Task: estimate the AM05 result for a neutral S antisite on the Se site (6-fold site) in Cu₂HfSSe₂ (P1̄) (24-atom supercell, elemental reference states) (remark: doubtful: it includes the strain energy of another functional's geometry).
Answer: energy of formation 0.05 eV

Q: What does r2SCAN give for a Pt-on-Ag substitution (site 1 of 2) in intermetallic Pd₁₂Ag₃Ga (P4/mmm) (1 in every 6 substituted)?
A: The electronic DOS in a window of about ±0.4 eV centered on the Fermi energy is 1.028 states/eV per atom.